When a CNTi₂(001) slab (Pmmn) (film 6.0 angstroms in thickness) is calculated with PBEsol, the E_vac − EF is 4.05 eV. In the lab, ZrSi2 (Cmcm) shows a work function of 3.8 eV (298 K). When a zirconium disilicide(001) slab (Cmcm) (film 7.3 angstroms in thickness) is calculated with PBEsol, the E_vac − EF is 4.33 eV. When a two-dimensional (2D) nanosheet of FeMnP₂S₆ (C2) (layer count 2) is calculated with r²SCAN+rVV10, the E_vac − EF is 5.41 eV. When a NiRuSi₄(101) slab (P4/mmm) (film 6.4 angstroms in thickness) is calculated with PBEsol, the E_vac − EF is 5.06 eV. Experiment gives Co (fcc, Fm-3m) a work function of 5 eV. We ran RPBE on a fcc cobalt(111) slab (film 10.0 angstroms in thickness) (remark: doubtful) and found that its E_vac − EF is 5.05 eV. When the In(W) defect in a sheet of SeTeW (sublattice concentration 1/12) is calculated with r²SCAN, the E_vac − EF is 4.71 eV. When a (001) film of ThGe2 (about 10 Å thick) is calculated with HSEsol (remark: doubtful: this k-mesh is coarse for a metal), the E_vac − EF is 3.65 eV. We ran rev-vdW-DF2 on a two-dimensional (2D) nanosheet of HfSe₂TaTe₂ (Pm) (layer count 2) (remark: doubtful) and found that its E_vac − EF is 4.59 eV. When a two-dimensional (2D) nanosheet of MoPdS₆Ti (Cm) (layer count 3) is calculated with PBE+D3(BJ) (remark: doubtful), the E_vac − EF is 5.62 eV. We ran PBE+D3(BJ) on a two-dimensional (2D) nanosheet of MoNbS₆W (P1) (layer count 2) and found that its E_vac − EF is 5.95 eV. We ran HSE06 on a PdRuSi₂(001) slab (P2₁) (film 14.2 angstroms in thickness) and found that its E_vac − EF is 4.89 eV. Experiment gives Cu (fcc, Fm-3m) a work function of 4.65 eV (polycrystal, photoelectric). When a hcp copper(0001) slab (P6₃/mmc) (film 4.2 angstroms in thickness) is calculated with LDA, the E_vac − EF is 5.30 eV. When a rock-salt lanthanum monoselenide(001) slab (Fm-3m) (film 9.2 angstroms in thickness) is calculated with PBE+D4, the E_vac − EF is 2.46 eV. When the (001) surface of ReSTe (F-43m) (10.0 Å film) is calculated with PBEsol, the E_vac − EF is 4.67 eV. We ran PBEsol on an ordered Hf₀.₅Zr₀.₅C(11-20) slab (R-3m) (film 9.8 angstroms in thickness) and found that its E_vac − EF is 3.44 eV. When a (11-20) slab of AuPdSn₂ (thickness ≈ 8 Å) is calculated with PBE, the E_vac − EF is 4.41 eV. When a two-dimensional (2D) nanosheet of TaTe₄W (Cm) (layer count 2) is calculated with LDA, the E_vac − EF is 5.11 eV. We ran PBEsol on a ruthenium diboride(100) slab (Pmmn) (film 4.3 angstroms in thickness) (remark: doubtful) and found that its E_vac − EF is 5.01 eV. We ran PBE on a (110) film of CdSe (about 8 Å thick, with Te for the outermost Se) and found that its E_vac − EF is 4.66 eV. We ran PBE on a Ge₂NiRu(010) slab (Pmn2₁) (film 11.3 angstroms in thickness) and found that its E_vac − EF is 4.49 eV. We ran PBEsol on a Co₂Si₂Zr(100) slab (I4/mmm) (film 7.4 angstroms in thickness) and found that its E_vac − EF is 4.61 eV. Experimentally, the (10-10) surface of Ru (P63/mmc) has a work function of 4.6 eV (single crystal, (10-10) face, recommended from several methods). We ran PBEsol on a hcp ruthenium(10-10) slab (P6₃/mmc) (film 11.6 angstroms in thickness) and found that its E_vac − EF is 4.92 eV. When the (100) surface of PdAu3 (I4/mmm) (8.1 Å film) is calculated with WC, the E_vac − EF is 5.24 eV. When a Bi₂SiZn(11-20) slab (R3m) (film 9.0 angstroms in thickness) is calculated with PBE, the E_vac − EF is 4.18 eV.